DFT results

Formula, Case, Method, Remark, Segregation energy relative to the film center (negative if favorable) [eV per La]
free-standing (111) slab of monoclinic (P21/c) HfO2 with 6 cation layers, "bare, La_Hf and H_i co-doping, 1 and 1 per 49 Å² cell, dopants in the first cation layer at the surface", r2SCAN+rVV10, this method missed its lab check, -2.933